DFT results

compound & space group & system & functional & remark & result \\
\hline
MgPd14Sb & P4/mmm & Pt substituting for Pd (site 1 of 5), 1 in 28 & r²SCAN & - & lattice constant a 5.594 Å; lattice constant c 7.804 Å; mean distance from the doped site to its 12 nearest neighbours 2.781 Å; change in volume per atom 0.026 % \\
rhombohedral CsLi$_3$Nb$_3$S$_{12}$Ta & R$\bar{3}$ & - & r²SCAN & - & energy of formation -1.1 eV per atom \\
monoclinic Ni$_2$Co$_8$Pt intermetallic & C2/m & - & MACE-MPA-0 (machine-learned potential) & - & shear modulus (Hill average) 112.0 GPa; Young's modulus (Hill average) 286.4 GPa; highest zone-centre vibration of the computed cell 234.2 cm⁻¹; Poisson's ratio (Hill average) 0.279; longitudinal speed of sound in a polycrystal 5.949 km/s; transverse speed of sound in a polycrystal 3.294 km/s \\
Au5Cu4Ge & P4/mmm & (101) surface, 9.2 Å film & GGA-PBEsol & - & mean distance to the nearest neighbour 2.597 Å; distance between the film's outermost nuclei 8.263 Å; shortest distance between two atoms 2.520 Å \\
tetragonal Fr$_4$TlF$_5$ (francium thallium fluoride) & I4 & neutral francium on the thallium site (FrTl), relative to the pure elements, supercell of 40 atoms & GGA-PBEsol & - & defect formation energy -1.7 eV \\
YNi2Zn3 & P6/mmm & neutral Zn-on-Y antisite, 36-atom cell & r²SCAN & - & density of states within about 0.4 eV of the Fermi level 0.580 states/eV per atom \\
trigonal RbGaBiH (rubidium gallium bismuth hydride) & P3m1 & selenium substitutional on bismuth (SeBi), site fraction 1/9 & TM & doubtful: it includes the strain energy of another functional's geometry & substitution energy -0.7 eV \\
trigonal AsS$_2$Y$_3$ & P$\bar{3}$m1 & (10$\bar{1}$0) facet, d$_{slab}$ = 13.6 Å & vdW-DF2 & - & work function 3.2 eV \\
NbRh3 & Pm-3m & Pd substituting for Nb, 12.5% Pd & r²SCAN & - & lattice constant a 3.863 Å; mean distance from the doped site to its 12 nearest neighbours 2.740 Å; change in volume per atom -0.239 % \\
Cu2ZrS3 & C2/m & - & PET-MAD-S 1.6 (machine-learned potential) & - & volume 19 Å³ per atom \\
Ir3PtNi4Si8 & Pm & neutral Si vacancy (site 6 of 8), 32-atom cell, from the pure elements & mBEEF & doubtful: it includes the strain energy of another functional's geometry & defect formation energy 2.4 eV \\
Zr4TaC4 & I4/m & (100) surface, 14.5 Å film & HISS & - & calculated band gap 0.0 eV \\
monoclinic As$_3$GaIn$_3$N & Cm & (010) facet, d$_{slab}$ = 10.1 Å & HSE12s & doubtful: it includes the strain energy of another functional's geometry & surface energy 0.4 J/m² \\
trigonal Ba$_2$MgF$_6$ (barium magnesium fluoride) & P$\bar{3}$m1 & - & optB88-vdW & - & hole mass (harmonic mean over directions) 1.780 m_e \\
Zr2Ta2WC5 & Cm & - & optB88-vdW & - & density of states within about 0.4 eV of the Fermi level 0.301 states/eV per atom \\
hexagonal CsZnAs (cesium zinc arsenide) & P$\bar{6}$m2 & (11$\bar{2}$0) facet, d$_{slab}$ = 4.2 Å & HSE & - & electron affinity 1.4 eV \\